{"compound": "Lu2PtNiSb2", "space_group": "R3m", "method": "DFT (PBEsol)", "unit cell dimension a [Å]": 4.469, "c [Å]": 21.86, "ρ [g/cc]": 11.16, "nearest-neighbor distance averaged over all atoms [Å]": 2.694, "average bond length from Ni to its 8 closest atoms [Å]": 2.704}